Simulation summary

| formula | system | functional | remark | result |
|---|---|---|---|---|
| amorphous In-Ga-Zn oxide (In:Ga:Zn = 5:1:3) | O atom (neighbours Zn at 2.01 Å (which has 5 O), In at 2.10 Å (6 O), In at 2.10 Å (5 O), In at 2.27 Å (6 O)), defect-free, quenched sample 6, 1 eV broadening, energy scale calibrated to ZnO's measured peak | LAK with a full core hole on r2SCAN geometries | not checked against measurements; a learned potential made the glass | O K-edge absorption cross section at the 1st of 4 peaks 0.72 Mb; X-ray absorption cross-section σ at the 2nd of 4 O K-edge peaks 0.92 Mb; peak absorption cross section σ_peak at the oxygen K edge (3rd peak out of 4) 0.71 Mb; O K-edge XAS peak cross-section (peak 4 of 4) 0.50 Mb |
| indium gallium oxide (amorphous, 3 In per 1 Ga) | O atom (neighbours Ga at 1.85 Å (which has 4 O), In at 2.08 Å (6 O), In at 2.16 Å (6 O)), defect-free, melt-quenched sample 6, broadened by 1 eV, energy scale aligned to the experimental peak of ZnO | r2SCAN with a full core hole | not checked against measurements; a learned potential made the glass | O K-edge absorption cross section at the 1st of 2 peaks 1.12 Mb; X-ray absorption cross-section σ at the 2nd of 2 O K-edge peaks 0.92 Mb |
| low-density amorphous structure of InGaZnO4 at 5.53 grams per cubic centimetre | O atom (of a hydroxyl; neighbours In at 2.09 Å (which has 5 O), In at 2.18 Å (5 O); H at 0.968 Å; 0.97 Å from the defect) at interstitial H (charge +1; as a hydroxyl; nearest metals In at 2.5 Å, In at 2.6 Å, Ga at 2.9 Å, In at 3.2 Å and In at 3.5 Å), spectrum broadened by 1 eV, photon energies calibrated using the experimental ZnO peak | r2SCAN with a full core hole | not checked against measurements; a learned potential made the glass | O K-edge absorption cross section at the 1st of 3 peaks 1.34 Mb; X-ray absorption cross-section σ at the 2nd of 3 O K-edge peaks 0.76 Mb; peak absorption cross section σ_peak at the oxygen K edge (3rd peak out of 3) 0.59 Mb |
| amorphous mixed oxide of indium, gallium and zinc in the atomic proportions 3:1:2 | O atom (neighbours Ga at 1.88 Å (which has 5 O), Zn at 2.07 Å (5 O), In at 2.08 Å (5 O), Zn at 2.27 Å (5 O); 3.16 Å from the defect) at an O vacancy (charge +2; the missing O was bonded to 3 In; nearest metals In at 2.5 Å, In at 2.6 Å, In at 3.0 Å, Zn at 3.2 Å and Zn at 3.4 Å), spectrum broadened by 1 eV, photon energies calibrated using the experimental ZnO peak | r2SCAN with a full core hole | not checked against measurements; a learned potential made the glass | O K-edge absorption cross section at the 1st of 3 peaks 1.16 Mb; X-ray absorption cross-section σ at the 2nd of 3 O K-edge peaks 0.70 Mb; peak absorption cross section σ_peak at the oxygen K edge (3rd peak out of 3) 0.51 Mb |
| indium gallium oxide (amorphous, 1 In per 5 Ga) | O atom (neighbours Ga at 1.82 Å (which has 4 O), Ga at 1.89 Å (5 O), Ga at 2.04 Å (5 O)), defect-free, quenched sample 3, rearranged to a lower-energy structure, broadened by 1 eV, energy axis aligned to the experimental ZnO peak | r2SCAN with a full core hole | not checked against measurements; a learned potential made the glass | O K-edge absorption cross section at the 1st of 3 peaks 1.35 Mb; X-ray absorption cross-section σ at the 2nd of 3 O K-edge peaks 0.73 Mb; peak absorption cross section σ_peak at the oxygen K edge (3rd peak out of 3) 0.68 Mb |
| amorphous mixed oxide of indium, gallium and zinc in the atomic proportions 3:1:1 | O atom (of a hydroxyl; neighbours In at 2.18 Å (which has 6 O), In at 2.21 Å (6 O), In at 2.44 Å (6 O); H at 0.994 Å; 0.99 Å from the defect) at interstitial H (charge +1; as a hydroxyl; nearest metals Zn at 2.2 Å, In at 2.4 Å, In at 2.6 Å, Ga at 2.6 Å and In at 2.9 Å), spectrum broadened by 1 eV, photon energies calibrated using the experimental ZnO peak | r2SCAN with half a core hole | not checked against measurements; a learned potential made the glass | O K-edge absorption cross section at the 1st of 3 peaks 0.80 Mb; X-ray absorption cross-section σ at the 2nd of 3 O K-edge peaks 1.41 Mb; peak absorption cross section σ_peak at the oxygen K edge (3rd peak out of 3) 0.51 Mb |
| indium gallium oxide (amorphous, 1 In per 2 Ga) | O atom (of a hydroxyl; neighbours Ga at 1.92 Å (which has 5 O), Ga at 2.04 Å (5 O); H at 0.973 Å; 0.97 Å from the defect) at interstitial H (charge +1; as a hydroxyl; nearest metals Ga at 2.4 Å, Ga at 2.4 Å, Ga at 2.7 Å, Ga at 2.8 Å and Ga at 3.0 Å), spectrum broadened by 1 eV, photon energies calibrated using the experimental ZnO peak | r2SCAN with a full core hole | not checked against measurements; a learned potential made the glass; includes a lasting rearrangement of the glass | O K-edge absorption cross section at the 1st of 2 peaks 1.34 Mb; X-ray absorption cross-section σ at the 2nd of 2 O K-edge peaks 0.98 Mb |
| amorphous mixed oxide of indium, gallium and zinc in the atomic proportions 3:2:1 | O atom (neighbours In at 2.07 Å (which has 5 O), In at 2.10 Å (4 O), In at 2.13 Å (5 O)), defect-free, melt-quenched sample 2, broadened by 1 eV, energy scale aligned to the experimental peak of ZnO | r2SCAN with half a core hole | not checked against measurements; a learned potential made the glass | O K-edge absorption cross section at the 1st of 2 peaks 1.29 Mb; X-ray absorption cross-section σ at the 2nd of 2 O K-edge peaks 0.93 Mb |
| indium zinc oxide (amorphous, 1 In per 2 Zn) | O atom (neighbours Zn at 1.92 Å (which has 4 O), Zn at 1.92 Å (4 O), Zn at 2.01 Å (4 O), Zn at 2.20 Å (4 O)), defect-free, melt-quenched sample 3, broadened by 1 eV, energy scale aligned to the experimental peak of ZnO | r2SCAN with half a core hole | not checked against measurements; a learned potential made the glass | O K-edge absorption cross section at the 1st of 3 peaks 1.51 Mb; X-ray absorption cross-section σ at the 2nd of 3 O K-edge peaks 0.86 Mb; peak absorption cross section σ_peak at the oxygen K edge (3rd peak out of 3) 0.57 Mb |
| amorphous mixed oxide of indium, gallium and zinc in the atomic proportions 2:3:1 | O atom (neighbours Ga at 1.83 Å (which has 4 O), Zn at 1.92 Å (4 O), In at 2.09 Å (6 O)), defect-free, melt-quenched sample 7, broadened by 1 eV, energy scale aligned to the experimental peak of ZnO | r2SCAN with a full core hole | not checked against measurements; a learned potential made the glass | O K-edge absorption cross section at the 1st of 2 peaks 0.91 Mb; X-ray absorption cross-section σ at the 2nd of 2 O K-edge peaks 0.94 Mb |
| indium zinc oxide (amorphous, 5 In per 1 Zn) | mean spectrum of 8 random O atoms, defect-free, melt-quenched sample 4, broadened by 1 eV, energy scale aligned to the experimental peak of ZnO | r2SCAN with a full core hole | not checked against measurements; a learned potential made the glass | O K-edge absorption cross section at the 1st of 2 peaks 1.01 Mb; X-ray absorption cross-section σ at the 2nd of 2 O K-edge peaks 0.70 Mb |
| gallium zinc oxide (amorphous, 5 Ga per 1 Zn) | O atom (neighbours Ga at 1.82 Å (which has 4 O), Ga at 1.87 Å (4 O), Zn at 2.26 Å (5 O)), defect-free, quenched sample 4, rearranged to a lower-energy structure, broadened by 1 eV, energy axis aligned to the experimental ZnO peak | r2SCAN with half a core hole | not checked against measurements; a learned potential made the glass | O K-edge absorption cross section at the 1st of 3 peaks 1.29 Mb; X-ray absorption cross-section σ at the 2nd of 3 O K-edge peaks 1.06 Mb; peak absorption cross section σ_peak at the oxygen K edge (3rd peak out of 3) 0.46 Mb |
| amorphous In-Zn oxide (In:Zn = 2:1) | O atom (neighbours In at 2.06 Å (which has 5 O), In at 2.09 Å (5 O), In at 2.13 Å (5 O)), defect-free, quenched sample 8, 1 eV broadening, energy scale calibrated to ZnO's measured peak | r2SCAN with a full core hole | not checked against measurements; a learned potential made the glass | O K-edge absorption cross section at the 1st of 3 peaks 1.05 Mb; X-ray absorption cross-section σ at the 2nd of 3 O K-edge peaks 0.80 Mb; peak absorption cross section σ_peak at the oxygen K edge (3rd peak out of 3) 0.74 Mb |
| indium gallium oxide (amorphous, 2 In per 1 Ga) | O atom (neighbours In at 2.09 Å (which has 5 O), In at 2.11 Å (6 O), In at 2.28 Å (6 O), In at 2.46 Å (6 O)), defect-free, melt-quenched sample 6, broadened by 1 eV, energy scale aligned to the experimental peak of ZnO | LAK with a full core hole on r2SCAN geometries | not checked against measurements; a learned potential made the glass | O K-edge absorption cross section at the 1st of 4 peaks 1.16 Mb; X-ray absorption cross-section σ at the 2nd of 4 O K-edge peaks 0.61 Mb; peak absorption cross section σ_peak at the oxygen K edge (3rd peak out of 4) 0.67 Mb; O K-edge XAS peak cross-section (peak 4 of 4) 0.45 Mb |
| indium gallium oxide (amorphous, 1 In per 1 Ga) | O atom (neighbours In at 2.15 Å (which has 5 O), In at 2.15 Å (6 O), In at 2.15 Å (5 O)), defect-free, melt-quenched sample 6, broadened by 1 eV, energy scale aligned to the experimental peak of ZnO | LAK with a full core hole on r2SCAN geometries | not checked against measurements; a learned potential made the glass | O K-edge absorption cross section at the 1st of 3 peaks 1.22 Mb; X-ray absorption cross-section σ at the 2nd of 3 O K-edge peaks 0.78 Mb; peak absorption cross section σ_peak at the oxygen K edge (3rd peak out of 3) 0.63 Mb |
| amorphous mixed oxide of indium, gallium and zinc in the atomic proportions 1:4:1 | O atom (neighbours Ga at 1.89 Å (which has 5 O), Ga at 1.94 Å (6 O), In at 2.10 Å (6 O)), defect-free, melt-quenched sample 4, broadened by 1 eV, energy scale aligned to the experimental peak of ZnO | r2SCAN with a full core hole | not checked against measurements; a learned potential made the glass | O K-edge absorption cross section at the 1st of 3 peaks 0.95 Mb; X-ray absorption cross-section σ at the 2nd of 3 O K-edge peaks 0.91 Mb; peak absorption cross section σ_peak at the oxygen K edge (3rd peak out of 3) 0.70 Mb |